{"formula": "Mo2Y5O12", "sg": "C2/m", "case": "+1.5% uniaxial strain parallel to [100]", "xc": "r²SCAN", "maximum first-shell bond length around molybdenum [Å]": 2.113, "average lateral strain [%]": -0.434}
{"formula": "Co3MoSiGe3", "sg": "P1", "case": "P = 2.5 GPa", "xc": "r²SCAN", "maximum first-shell bond length around molybdenum [Å]": 2.894, "dilatation ΔV/V [%]": -1.383}
{"formula": "Co3MoW2", "sg": "Pmm2", "case": "P = 1.5 GPa", "xc": "r²SCAN", "maximum first-shell bond length around molybdenum [Å]": 2.921, "dilatation ΔV/V [%]": -0.522}
{"formula": "Sn2MoZrS8", "sg": "C2/m", "case": "-1.2% uniaxial strain parallel to [100]", "xc": "r²SCAN", "maximum first-shell bond length around molybdenum [Å]": 2.433, "average lateral strain [%]": 0.308}
{"formula": "TaVMo", "sg": "Imma", "xc": "r²SCAN", "maximum first-shell bond length around molybdenum [Å]": 2.567}
{"formula": "Mo4W2Nb", "sg": "C2/m", "case": "P = 16 GPa", "xc": "r²SCAN", "maximum first-shell bond length around molybdenum [Å]": 2.739, "dilatation ΔV/V [%]": -5.164}
{"formula": "CoRuMo", "sg": "Amm2", "case": "under biaxial strain of -1% in the (001) plane", "xc": "r²SCAN", "maximum first-shell bond length around molybdenum [Å]": 2.890, "perpendicular strain ε_⊥ along the (001) normal [%]": 0.830}
{"formula": "MoSe2", "sg": "C2/m", "case": "+2.25% biaxial strain in the (100) plane", "xc": "r2SCAN+rVV10", "maximum first-shell bond length around molybdenum [Å]": 2.850, "perpendicular strain ε_⊥ along the (100) normal [%]": -3.879}
{"formula": "WMo3", "sg": "P2/m", "case": "+1.5% uniaxial strain along [001]", "xc": "r²SCAN", "maximum first-shell bond length around molybdenum [Å]": 2.776, "average lateral strain [%]": -0.429}
{"formula": "Re2MoTe6", "sg": "C2/m", "case": "at 2 GPa", "xc": "r2SCAN+rVV10", "maximum first-shell bond length around molybdenum [Å]": 3.418, "dilatation ΔV/V [%]": -4.745}
{"formula": "beta-MoMgO4", "sg": "C2/m", "case": "+4.5% uniaxial strain parallel to [100]", "xc": "HSE", "maximum first-shell bond length around molybdenum [Å]": 1.847, "average lateral strain [%]": -1.298}
{"formula": "MoReNb4", "sg": "Cmmm", "case": "P = 1.5 GPa", "xc": "r²SCAN", "maximum first-shell bond length around molybdenum [Å]": 2.764, "dilatation ΔV/V [%]": -0.664}
{"formula": "MoP2", "sg": "Cmc21", "case": "+0.8% biaxial strain in the (001) plane", "xc": "r²SCAN", "maximum first-shell bond length around molybdenum [Å]": 2.527, "perpendicular strain ε_⊥ along the (001) normal [%]": -0.524}
{"formula": "Pt2Mo", "sg": "Immm", "case": "P = 12 GPa", "xc": "r²SCAN", "maximum first-shell bond length around molybdenum [Å]": 2.759, "dilatation ΔV/V [%]": -3.652}
{"formula": "Pt2MoSe5Te", "sg": "Cm", "case": "-0.75% uniaxial strain parallel to [010]", "xc": "r2SCAN+rVV10", "maximum first-shell bond length around molybdenum [Å]": 3.059, "average lateral strain [%]": 0.230}
{"formula": "wolframite-type MoNiO4", "case": "P = 20 GPa", "xc": "HSE", "maximum first-shell bond length around molybdenum [Å]": 2.088, "dilatation ΔV/V [%]": -9.238}
{"formula": "Mo2V3NbSi2", "sg": "Pmm2", "case": "+1% uniaxial strain parallel to [010]", "xc": "r²SCAN", "maximum first-shell bond length around molybdenum [Å]": 2.948, "average lateral strain [%]": -0.229}
{"formula": "Mo3Nb2Ta", "sg": "P2/m", "case": "under biaxial strain of -1.5% in the (001) plane", "xc": "r²SCAN", "maximum first-shell bond length around molybdenum [Å]": 2.880, "perpendicular strain ε_⊥ along the (001) normal [%]": 2.283}
{"formula": "TiAlMo12", "sg": "P2/m", "case": "at 12 GPa", "xc": "r²SCAN", "maximum first-shell bond length around molybdenum [Å]": 3.124, "dilatation ΔV/V [%]": -4.385}